{"formula": "YCuNiB2C", "sg": "I-4m2", "xc": "HSE06", "remark": "doubtful: it includes the strain energy of another functional's geometry", "enthalpy of formation [eV atom⁻¹]": -0.37}
{"formula": "W2GaC", "sg": "P63/mmc", "xc": "PET-OMat-S (machine-learned potential)", "enthalpy of formation [eV atom⁻¹]": 0.06}